* 2H-aluminum nitride, $\mathrm{Pt_{Al}}$, 1 × 10^20 defects per cm^3, each with charge +1 and 2 unpaired electrons, no scattering by free carriers, mean over crystal directions: r2SCAN + T-matrix and Boltzmann transport (remark: this method missed its lab check on dopants that give free carriers; the defect's scattering is probably a little low; leaves out scattering by the defect's spin or reorientation) κ$_{lat}$ at 300 K with boundary scattering (L = 20 nm) 28.0 W/m-K, κ$_{lat}$ at 300 K with boundary scattering (L = 100 nm) 56.5 W/m-K, κ$_{lat}$ at 300 K with boundary scattering (L = 1000 nm) 82.5 W/m-K
* amorphous SiO$_2$ film on amorphous InGaZnO$_4$, Si atom (bonded to 3 O at 1.61 to 1.65 Å and 1 S at 2.13 Å; bonded to the added S; 0.2 Å into the amorphous SiO2 from the interface) at an O vacancy with added S (charge 0; 0.7 Å into the amorphous InGaZnO4 from the interface) in a stack: HSE06 ΔSCF (remark: atoms' shifts narrowly missed their lab check; one small model of the interface; the frozen core made Si's shifts 12% too large in test molecules) defect-induced shift in the Si 2p binding energy of the same atom -0.14 eV
* zinc-blende gallium phosphide, $\mathrm{Os_{Ga}}$, overall spin moment 0 μB when the defect charge is +1, 1 μB when it is 0: r²SCAN offset ΔQ of the potential energy curve minima for charge states +1 and 0 1.98 amu^½ Å, largest shift in atomic position between the relaxed +1 and 0 charge states 0.12 angstrom
* interstitial H near the interface of SiO2 on relaxed Si0.75Ge0.25(001), 8.6 Å deep in Si$_{0.75}$Ge$_{0.25}$ from interface 1, bonded to 2 Si in the +1 charge state and to 1 Si in the -1 state: HSE06 (remark: one site in one model; a metastable level; its depth differs with its charge; this method missed its lab check; includes rebonding) vertical charge transition level above the Si$_{0.75}$Ge$_{0.25}$ VBM (charge -1 → 0) 0.09 eV, relaxation energy after the vertical transition from charge -1 to 0 0.19 eV, total mass-weighted displacement, 0/-1 5.7 amu^½ Å